Simulation summary

At the rev-vdW-DF2 level, a 3-layer stack of WSe2 in AbA CaC AbA stacking (sites lettered from the bottom, anions in capitals) (remark: not checked against measurements) shows an interplanar spacing across the van der Waals gap between layers 1 and 2 from the bottom of 3.185 Å and an interplanar spacing across the van der Waals gap between layers 2 and 3 from the bottom of 3.185 Å.

According to rev-vdW-DF2, a 5-layer stack of MoS2 in AbA BcB CaC AbA BaB stacking (stacking written from the bottom layer up, anion sites capitalized) (remark: not checked against measurements) has an interplanar spacing across the van der Waals gap between layers 1 and 2 from the bottom of 3.018 Å, an interplanar spacing across the van der Waals gap between layers 2 and 3 from the bottom of 3.016 Å, an interplanar spacing across the van der Waals gap between layers 3 and 4 from the bottom of 3.016 Å and an interplanar spacing across the van der Waals gap between layers 4 and 5 from the bottom of 3.041 Å.

At the optB86b-vdW level, a 5-layer stack of WS2 in AbA BcB CbC AcA CbC stacking (stacking written from the bottom layer up, anion sites capitalized) (remark: not checked against measurements) shows an interplanar spacing across the van der Waals gap between layers 1 and 2 from the bottom of 3.067 Å, an interplanar spacing across the van der Waals gap between layers 2 and 3 from the bottom of 3.074 Å, an interplanar spacing across the van der Waals gap between layers 3 and 4 from the bottom of 3.066 Å and an interplanar spacing across the van der Waals gap between layers 4 and 5 from the bottom of 3.068 Å.

According to optB86b-vdW, a 6-layer stack of BN in Ab Bc Ab Bc Ab Bc stacking (sites lettered from the bottom, anions in capitals) (remark: not checked against measurements) has an interplanar spacing across the van der Waals gap between layers 1 and 2 from the bottom of 3.258 Å, an interplanar spacing across the van der Waals gap between layers 2 and 3 from the bottom of 3.246 Å, an interplanar spacing across the van der Waals gap between layers 3 and 4 from the bottom of 3.245 Å, an interplanar spacing across the van der Waals gap between layers 4 and 5 from the bottom of 3.246 Å and an interplanar spacing across the van der Waals gap between layers 5 and 6 from the bottom of 3.255 Å.

At the optB86b-vdW level, a stack of MoSe2, MoSe2 and WSe2 (bottom to top) in AbA BaB CbC stacking (sites lettered from the bottom, anions in capitals, strained to a common lattice) (remark: not checked against measurements) shows an interplanar spacing across the van der Waals gap between layers 1 and 2 from the bottom of 3.173 Å and an interplanar spacing across the van der Waals gap between layers 2 and 3 from the bottom of 3.179 Å.

At the optB86b-vdW level, a 5-layer stack of H-MoTe2 in AbA CaC AbA CaC AbA stacking (stacking written from the bottom layer up, anion sites capitalized) (remark: not checked against measurements) shows an interplanar spacing across the van der Waals gap between layers 1 and 2 from the bottom of 3.449 Å, an interplanar spacing across the van der Waals gap between layers 2 and 3 from the bottom of 3.451 Å, an interplanar spacing across the van der Waals gap between layers 3 and 4 from the bottom of 3.451 Å and an interplanar spacing across the van der Waals gap between layers 4 and 5 from the bottom of 3.449 Å.